Calculated properties

SiO2(101) (α-cristobalite, single SiOH: 4.9 nm⁻²), O atom (in C13H17HfO; bonded to C and Hf; accepting 2 H bonds from O) of the adsorbed product of the step O-H* + Hf(MeCp)2Me(OMe) → O-Hf(MeCp)2(OMe)* + CH4, adsorbed at an areal density of 0.61/nm²
functional: HSE06 ΔSCF on r2SCAN+rVV10 geometries
remark: not checked against measurements; the product may have lower forms
core-level O 1s binding-energy shift (relative to O bonded to C and Hf in gaseous Hf(MeCp)2Me(OMe)): 0.70 eV

polar orthorhombic (Pca21) HfO2 with Sr on 3.12% of the cation sites and compensating vacancies on 1.56% of the O sites, (001) film, -2% biaxial strain, one Hf31SrO63 SQS, lowest-barrier unconstrained switching path found, 32 f.u.
functional: LDA
remark: not checked against measurements; the path passes a structure below both polar states
ferroelectric switching energy barrier: 30.5 meV per formula unit

N_O defect in a-In-Zn-O (In/Zn = 2/1), E_F at the conduction band edge, referenced to half the total energies of N2 and O2
functional: DD-PBE0
remark: a learned potential made the glass; not checked against measurements, and a related check on crystals missed
standard deviation of the site-dependent formation energy for the charge state q = +1: 0.47 eV
standard deviation of the site-dependent formation energy for the charge state q = -1: 0.36 eV

ionizing electron collision that splits a free ZnH molecule to give H + Zn⁺ + 2e
functional: r2SCAN-D4//ωB97X-D3(BJ)
remark: not checked against measurements
0 K thermochemical limit for the reaction: 10.52 eV

single Cu atom on freestanding pristine monolayer 1H-MoTe2
functional: RPBE on r2SCAN+rVV10 geometries
remark: not checked against measurements; a trap on the path costs more to leave
energy barrier for passing through the monolayer from the landing site: 0.70 eV

amorphous phosphosilicate with a 1:8 phosphorus-to-silicon atom ratio (represented by Si32P4O74), reaction P-O + HCl → P-Cl + H-O of one molecule with one P-O bond, in the final state, for one site chosen for a low-lying TS (bond length 1.6 Å, attacked P neighbors: 4 O, leaving O neighbors: 2 P, P–O–P angle: 133°)
functional: r2SCAN+rVV10
remark: the glass is a bond-switching model
leaving-group distance d(P–O_lg) at the attacked P: 2.85 angstrom
P–Cl distance (attacked atom to the molecule's Cl): 1.99 angstrom
Cl(molecule)–H(transferred) distance: 3.14 angstrom
d(O_leaving–H_transferred): 1.01 angstrom

gaseous LaCl2(SMe), name: dichloro(methanethiolato)lanthanum
functional: ωB97M-V//ωB97X-D3(BJ)
weight of S-centered 3p orbitals in the vertical-ionization hole orbital: 82 %
weight of La-centered 5d orbitals in the vertical-ionization hole orbital: 9 %
weight of H-centered 1s orbitals in the vertical-ionization hole orbital: 5 %
r_rms of the orbital vacated on vertical ionisation: 1.5 angstrom

Ar + Sr system (two neutral atoms in free space), lowest state found, E_int/V_nn, with V_nn the nuclear repulsion energy
functional: scalar-relativistic r2SCAN
remark: not checked against measurements
screening function at an interatomic distance of 3.25 Å: 5.71e-05
screening function at an interatomic distance of 3.5 Å: 4.07e-05
screening function at an interatomic distance of 3.75 Å: 2.83e-05
screening function at an interatomic distance of 4 Å: 1.86e-05

gaseous V(NMe2)⁻, quartet, anion of: (dimethylamido)vanadium
functional: ωB97X-D3(BJ)
V partial atomic charge (Hirshfeld): -0.57 e
Hirshfeld group charge q(NMe₂): -0.43 e
Hirshfeld spin on V: 2.97
Hirshfeld ρ_spin(NMe₂): 0.03

bare Co(0001), MoO2Cl2 adsorbed on a full inhibitor layer of ethanol (bound by EtOH → C2H5O* + ½ H2; 5.4 per nm²), 1.47 nm² cell, gas at 10 Pa
functional: transition-state theory on optB88-vdW//r2SCAN+rVV10
remark: not checked against measurements; it binds more strongly between the inhibitors; rates may be too high at low temperature; the adsorbed precursor is ionized, so this holds only at about one per cell; with estimated vibrations
log10(θ) at adsorption-desorption equilibrium for the intact molecule, 400 °C, reactions ignored: -6.9

Rh(111) surface with an adatom, reaction Rh* + Hacac(g) → Rh(acac)(g) + 0.5 H2(g) at the added Rh atom (originally bonded to 3 Rh), cell area 1.55 nm²
functional: rev-vdW-DF2//r2SCAN+rVV10
remark: not checked against measurements; another spin state is close in energy; its electronic state is in doubt; r2SCAN+rVV10's magnetism here may be an artefact
energy change of the overall reaction per etched atom: 2.45 eV

m-phase Hf0.5Zr0.5O2 (P21/c) with a germanium content of 6.25% of all cations, in-plane cell vectors of the polar phase's (111) plane scaled by -2% biaxial strain, own orientation of lowest energy, one special quasi-random Hf15Zr15Ge2O64 cell
functional: PBEsol
remark: not checked against measurements; the monoclinic phase is strongly distorted
one third of the trace of the static dielectric tensor at fixed strain: 21.5
clamped static ε_⊥, with the long axis at approx. 55° and the twofold axis at approx. 55° to the film normal and the normal within its acute angle: 20.7
ε_∞ (mean): 5.10
smallest principal component of the clamped static dielectric tensor: 16.3
intermediate principal value of the clamped static dielectric tensor: 21.5
highest principal component of the static clamped-strain permittivity: 26.8

gas-phase dissociative electron attachment e⁻ + Ru(EtCp) → Ru⁻ + EtCp
functional: ωB97M-V//ωB97X-D3(BJ)
remark: not checked against measurements; an atom's spin-orbit lowering may be too small
0 K thermochemical limit for the reaction: 2.33 eV

slab model of the monoclinic HfO2 (100) surface (P21/c, free-standing, 3 cation layers), unpassivated
functional: r2SCAN+rVV10
remark: not checked against measurements; it may have no barrier to the lower form; only metastable
⟨d_M–O⟩ for μ_2-O at the higher-E_vac surface: 1.97 angstrom
average partial charge (Bader) of O with cation coordination number 2 at the higher-vacuum-level termination: -1.22 e
⟨d_M–O⟩ for μ_4-O at the higher-E_vac surface: 2.25 angstrom
average partial charge (Bader) of O with cation coordination number 4 at the higher-vacuum-level termination: -1.37 e

entrance-channel complex of the protolysis TaCl5(g) + HN(CH3)2(g) → Ta(N(CH3)2)Cl4(g) + HCl(g), singlet state
functional: ωB97X-D3(BJ)
entropy relative to the separated reactants at 298 K and 1 bar: -176.7 J/(mol K)
Hirshfeld charge of the first reactant fragment: -0.23 e

HfO2 with the monoclinic P21/c structure, Ca acceptors on 3.12% of the cation sublattice, O-site vacancies (1.56%) providing charge compensation, in-plane cell vectors of the polar phase's (111) plane scaled by +3% biaxial strain, own orientation of lowest energy, one special quasi-random Hf31CaO63 cell
functional: r2SCAN
remark: not checked against measurements
shortest lattice parameter of the pseudocubic cell: 4.983 angstrom
second-longest pseudocubic lattice parameter: 5.158 angstrom
longest pseudocubic axis: 5.334 angstrom

amorphous In-Zn oxide (In:Zn = 5:1), In atom (neighbours O at 2.05, 2.07, 2.09 and 2.11 Å; H at 1.93 Å; nearest metal Zn at 3.11 Å; 1.93 Å from the defect) at interstitial H (charge -1; as H on metal; nearest metals In at 1.9 Å, In at 2.3 Å, Zn at 2.6 Å, Zn at 2.9 Å and In at 3.2 Å)
functional: LAK ΔSCF on r2SCAN geometries
remark: not checked against measurements; a learned potential made the glass; usually not the lowest form at this charge; without the cell's charged background, about 0.2 eV higher per unit of positive charge
core-electron binding energy shift ΔCEBE of In 3d from the In mean in the defect-free film: -0.87 eV

an O vacancy near the interface of amorphous SiO2 on amorphous InGaZnO4, 0.7 Å into the amorphous InGaZnO4 from interface 2
functional: HISS
remark: one site in one model; shallow levels aren't counted; a lower structure may be missing
thermodynamically stable charge state for all Fermi levels in the gap of amorphous InGaZnO4: 2 e

polar orthorhombic (Pca21) Hf0.5Zr0.5O2 with Yb on 6.25% of the cation sites and compensating vacancies on 1.56% of the O sites, stress-free, one quasi-random Hf15Zr15Yb2O63 cell, uniform polarization reversal with oxygen crossing the cation planes, through Pbcm
functional: HSE06 on r2SCAN+rVV10 geometries
remark: not checked against measurements
ferroelectric switching energy barrier: 180.1 meV per formula unit

gaseous ZnEt(SMe2), name: (dimethyl sulfide)(ethyl)zinc
functional: ωB97M-V//ωB97X-D3(BJ)
remark: not checked against measurements
adiabatic EA (anion relaxes to weakly associated fragments): 0.82 eV

gas-phase dissociative electron attachment e⁻ + NiCpF → NiF⁻ + Cp
functional: r2SCAN-D4//ωB97X-D3(BJ)
remark: not checked against measurements; a ground state's spin is unsure
0 K thermochemical limit for the reaction: 2.27 eV

polar orthorhombic (Pca21) Hf0.5Zr0.5O2 with Ge on 3.12% of the cation sites and Ti on 3.12% of the cation sites, stress-free, one quasi-random Hf15Zr15GeTiO64 cell
functional: LDA
remark: not checked against measurements
isotropic aggregate bulk modulus, (K_V + K_R)/2: 217 GPa
G_VRH: 109 GPa

Co + Ba system (two neutral atoms in free space), lowest-energy electronic state found
functional: scalar-relativistic r2SCAN
highest occupied one-electron energy level at an internuclear separation of 0.3 Å: -3.09 eV
highest occupied one-electron energy level at an internuclear separation of 0.35 Å: -5.45 eV
highest occupied one-electron energy level at an internuclear separation of 0.4 Å: -3.95 eV
highest occupied one-electron energy level at an internuclear separation of 0.45 Å: -2.33 eV
highest occupied one-electron energy level at an internuclear separation of 0.5 Å: -3.36 eV
highest occupied one-electron energy level at an internuclear separation of 0.6 Å: -3.16 eV

Zn impurity at the Σ9 (221)[1-10] symmetric tilt grain boundary in face-centered cubic Cu, A = 0.77 nm² per solute
functional: PBEsol
remark: only its sign in r2SCAN was checked against measurements
Rice-Wang ΔW_sep per solute, most favorable free-surface site on either side of the fracture (< 0 embrittling): -0.24 eV